{"compound": "BaNiC2", "space_group": "P41", "system": "temperature: 600, bands: hse06, carriers: holes, doping: 19", "method": "AMSET without the carriers' screening of phonons (r2SCAN's bands fitted to HSE06's, with spin-orbit coupling)", "μp at 600 K from AMSET [cm²/Vs]": 4, "hole drift mobility along the second-best axis at T = 600 K from AMSET [cm²/Vs]": 3, "relative contribution of polar optical phonons to hole scattering in the pure crystal at 600 K [%]": 96, "1/τ_POP (holes, pure crystal, 600 K) [per ps]": 166.5, "hole mobility at p = 10¹⁹ cm⁻³ and 600 K (AMSET) [cm²/Vs]": 4, "electrical conductivity σ computed with AMSET for 10¹⁹ cm⁻³ hole doping at 600 K [S/cm]": 6}
{"compound": "Sb2Te3", "space_group": "P63mc", "system": "temperature: 600, bands: hse06, carriers: holes, doping: 19", "method": "AMSET without the carriers' screening of phonons (r2SCAN's bands fitted to HSE06's, with spin-orbit coupling)", "μp at 600 K from AMSET [cm²/Vs]": 234, "hole drift mobility along the second-best axis at T = 600 K from AMSET [cm²/Vs]": 302, "relative contribution of polar optical phonons to hole scattering in the pure crystal at 600 K [%]": 92, "1/τ_POP (holes, pure crystal, 600 K) [per ps]": 41.3, "hole mobility at p = 10¹⁹ cm⁻³ and 600 K (AMSET) [cm²/Vs]": 145, "electrical conductivity σ computed with AMSET for 10¹⁹ cm⁻³ hole doping at 600 K [S/cm]": 248}
{"compound": "Y3Au3Sb4", "space_group": "No. 220", "system": "temperature: 600, bands: hse06, carriers: holes, doping: 19", "method": "AMSET without the carriers' screening of phonons (r2SCAN's bands fitted to HSE06's, with spin-orbit coupling)", "μp at 600 K from AMSET [cm²/Vs]": 27, "hole drift mobility along the second-best axis at T = 600 K from AMSET [cm²/Vs]": 27, "relative contribution of polar optical phonons to hole scattering in the pure crystal at 600 K [%]": 91, "1/τ_POP (holes, pure crystal, 600 K) [per ps]": 41.3, "hole mobility at p = 10¹⁹ cm⁻³ and 600 K (AMSET) [cm²/Vs]": 24, "electrical conductivity σ computed with AMSET for 10¹⁹ cm⁻³ hole doping at 600 K [S/cm]": 38}
{"compound": "InS", "space_group": "No. 61", "system": "temperature: 600, bands: hse06, carriers: holes, doping: 19", "method": "AMSET without the carriers' screening of phonons (r2SCAN's bands fitted to HSE06's, with spin-orbit coupling)", "μp at 600 K from AMSET [cm²/Vs]": 5, "hole drift mobility along the second-best axis at T = 600 K from AMSET [cm²/Vs]": 5, "relative contribution of polar optical phonons to hole scattering in the pure crystal at 600 K [%]": 97, "1/τ_POP (holes, pure crystal, 600 K) [per ps]": 274.6, "hole mobility at p = 10¹⁹ cm⁻³ and 600 K (AMSET) [cm²/Vs]": 5, "electrical conductivity σ computed with AMSET for 10¹⁹ cm⁻³ hole doping at 600 K [S/cm]": 7}
{"compound": "HgCd2ZnSb4", "space_group": "No. 7", "method": "AMSET without the carriers' screening of phonons (r2SCAN's bands fitted to HSE06's, with spin-orbit coupling)", "μp at 600 K from AMSET [cm²/Vs]": 121, "maximum p-type power factor at 600 K from AMSET [μW/(cm K²)]": 20.8, "thermoelectric power from AMSET for 10¹⁹ holes/cm³ at 600 K [uV/K]": 275, "figure of merit zT at 600 K and optimal hole doping, using an assumed value of κl": 0.75, "hole drift mobility along the second-best axis at T = 600 K from AMSET [cm²/Vs]": 71, "1/τ_POP (holes, pure crystal, 600 K) [per ps]": 44.0}
{"compound": "Cu2HgSiTe4", "space_group": "No. 82", "method": "AMSET without the carriers' screening of phonons (r2SCAN's bands fitted to HSE06's, with spin-orbit coupling)", "μp at 600 K from AMSET [cm²/Vs]": 63, "maximum p-type power factor at 600 K from AMSET [μW/(cm K²)]": 22.7, "thermoelectric power from AMSET for 10¹⁹ holes/cm³ at 600 K [uV/K]": 341, "figure of merit zT at 600 K and optimal hole doping, using an assumed value of κl": 0.73, "hole drift mobility along the second-best axis at T = 600 K from AMSET [cm²/Vs]": 61, "1/τ_POP (holes, pure crystal, 600 K) [per ps]": 55.7}
{"compound": "K3WN3", "space_group": "No. 63", "system": "temperature: 600, bands: hse06, carriers: holes, doping: 19", "method": "AMSET without the carriers' screening of phonons (r2SCAN's bands fitted to HSE06's, with spin-orbit coupling)", "μp at 600 K from AMSET [cm²/Vs]": 0.0, "hole drift mobility along the second-best axis at T = 600 K from AMSET [cm²/Vs]": 0.0, "relative contribution of polar optical phonons to hole scattering in the pure crystal at 600 K [%]": 91, "1/τ_POP (holes, pure crystal, 600 K) [per ps]": 1049.5, "hole mobility at p = 10¹⁹ cm⁻³ and 600 K (AMSET) [cm²/Vs]": 0.0, "electrical conductivity σ computed with AMSET for 10¹⁹ cm⁻³ hole doping at 600 K [S/cm]": 0.00}
{"compound": "BaNiO2", "space_group": "No. 63", "system": "temperature: 600, bands: hse06, carriers: holes, doping: 19", "method": "AMSET without the carriers' screening of phonons (r2SCAN's bands fitted to HSE06's, with spin-orbit coupling)", "μp at 600 K from AMSET [cm²/Vs]": 1, "hole drift mobility along the second-best axis at T = 600 K from AMSET [cm²/Vs]": 0.0, "relative contribution of polar optical phonons to hole scattering in the pure crystal at 600 K [%]": 96, "1/τ_POP (holes, pure crystal, 600 K) [per ps]": 1057.2, "hole mobility at p = 10¹⁹ cm⁻³ and 600 K (AMSET) [cm²/Vs]": 1, "electrical conductivity σ computed with AMSET for 10¹⁹ cm⁻³ hole doping at 600 K [S/cm]": 1}
{"compound": "Cu2HfTe3", "space_group": "No. 12", "system": "temperature: 600, bands: hse06, carriers: holes, doping: 19", "method": "AMSET without the carriers' screening of phonons (r2SCAN's bands fitted to HSE06's, with spin-orbit coupling)", "μp at 600 K from AMSET [cm²/Vs]": 130, "hole drift mobility along the second-best axis at T = 600 K from AMSET [cm²/Vs]": 72, "relative contribution of polar optical phonons to hole scattering in the pure crystal at 600 K [%]": 92, "1/τ_POP (holes, pure crystal, 600 K) [per ps]": 36.0, "hole mobility at p = 10¹⁹ cm⁻³ and 600 K (AMSET) [cm²/Vs]": 103, "electrical conductivity σ computed with AMSET for 10¹⁹ cm⁻³ hole doping at 600 K [S/cm]": 170}
{"compound": "Hg3ZnS4", "space_group": "P3121", "method": "AMSET without the carriers' screening of phonons (r2SCAN's bands fitted to HSE06's, with spin-orbit coupling)", "μp at 600 K from AMSET [cm²/Vs]": 3, "maximum p-type power factor at 600 K from AMSET [μW/(cm K²)]": 4.2, "thermoelectric power from AMSET for 10¹⁹ holes/cm³ at 600 K [uV/K]": 457, "figure of merit zT at 600 K and optimal hole doping, using an assumed value of κl": 0.23, "hole drift mobility along the second-best axis at T = 600 K from AMSET [cm²/Vs]": 2, "1/τ_POP (holes, pure crystal, 600 K) [per ps]": 470.1}
{"compound": "CuAu3Ga2Al2Te8", "space_group": "No. 81", "system": "temperature: 600, bands: hse06, carriers: holes, doping: 19", "method": "AMSET without the carriers' screening of phonons (r2SCAN's bands fitted to HSE06's, with spin-orbit coupling)", "μp at 600 K from AMSET [cm²/Vs]": 50, "hole drift mobility along the second-best axis at T = 600 K from AMSET [cm²/Vs]": 48, "relative contribution of polar optical phonons to hole scattering in the pure crystal at 600 K [%]": 96, "1/τ_POP (holes, pure crystal, 600 K) [per ps]": 65.2, "hole mobility at p = 10¹⁹ cm⁻³ and 600 K (AMSET) [cm²/Vs]": 42, "electrical conductivity σ computed with AMSET for 10¹⁹ cm⁻³ hole doping at 600 K [S/cm]": 67}
{"compound": "ZrSnTe3", "space_group": "No. 70", "system": "temperature: 600, bands: hse06, carriers: holes, doping: 19", "method": "AMSET without the carriers' screening of phonons (r2SCAN's bands fitted to HSE06's, with spin-orbit coupling)", "μp at 600 K from AMSET [cm²/Vs]": 20, "1/τ_POP (holes, pure crystal, 600 K) [per ps]": 140.5, "hole mobility at p = 10¹⁹ cm⁻³ and 600 K (AMSET) [cm²/Vs]": 18, "electrical conductivity σ computed with AMSET for 10¹⁹ cm⁻³ hole doping at 600 K [S/cm]": 30, "thermoelectric power from AMSET for 10¹⁹ holes/cm³ at 600 K [uV/K]": 417, "maximum p-type power factor at 600 K from AMSET [μW/(cm K²)]": 14.8}
{"compound": "GaAl2Sb3", "space_group": "Cc", "method": "AMSET without the carriers' screening of phonons (r2SCAN's bands fitted to HSE06's, with spin-orbit coupling)", "μp at 600 K from AMSET [cm²/Vs]": 226, "maximum p-type power factor at 600 K from AMSET [μW/(cm K²)]": 34.5, "thermoelectric power from AMSET for 10¹⁹ holes/cm³ at 600 K [uV/K]": 329, "figure of merit zT at 600 K and optimal hole doping, using an assumed value of κl": 1.18, "hole drift mobility along the second-best axis at T = 600 K from AMSET [cm²/Vs]": 229, "1/τ_POP (holes, pure crystal, 600 K) [per ps]": 17.4}
{"compound": "AgP2", "space_group": "No. 14", "system": "temperature: 600, bands: hse06, carriers: holes, doping: 19", "method": "AMSET without the carriers' screening of phonons (r2SCAN's bands fitted to HSE06's, with spin-orbit coupling)", "μp at 600 K from AMSET [cm²/Vs]": 197, "hole drift mobility along the second-best axis at T = 600 K from AMSET [cm²/Vs]": 240, "relative contribution of polar optical phonons to hole scattering in the pure crystal at 600 K [%]": 85, "1/τ_POP (holes, pure crystal, 600 K) [per ps]": 18.1, "hole mobility at p = 10¹⁹ cm⁻³ and 600 K (AMSET) [cm²/Vs]": 124, "electrical conductivity σ computed with AMSET for 10¹⁹ cm⁻³ hole doping at 600 K [S/cm]": 199}
{"compound": "RaTaNbSe4", "space_group": "No. 57", "method": "AMSET without the carriers' screening of phonons (r2SCAN's bands fitted to HSE06's, with spin-orbit coupling)", "μp at 600 K from AMSET [cm²/Vs]": 34, "maximum p-type power factor at 600 K from AMSET [μW/(cm K²)]": 13.6, "thermoelectric power from AMSET for 10¹⁹ holes/cm³ at 600 K [uV/K]": 377, "figure of merit zT at 600 K and optimal hole doping, using an assumed value of κl": 0.63, "hole drift mobility along the second-best axis at T = 600 K from AMSET [cm²/Vs]": 46, "1/τ_POP (holes, pure crystal, 600 K) [per ps]": 96.3}
{"compound": "NaMg3NbAs4", "space_group": "No. 215", "system": "temperature: 600, bands: hse06, carriers: holes, doping: 19", "method": "AMSET without the carriers' screening of phonons (r2SCAN's bands fitted to HSE06's, with spin-orbit coupling)", "μp at 600 K from AMSET [cm²/Vs]": 7, "hole drift mobility along the second-best axis at T = 600 K from AMSET [cm²/Vs]": 7, "relative contribution of polar optical phonons to hole scattering in the pure crystal at 600 K [%]": 92, "1/τ_POP (holes, pure crystal, 600 K) [per ps]": 237.3, "hole mobility at p = 10¹⁹ cm⁻³ and 600 K (AMSET) [cm²/Vs]": 6, "electrical conductivity σ computed with AMSET for 10¹⁹ cm⁻³ hole doping at 600 K [S/cm]": 10}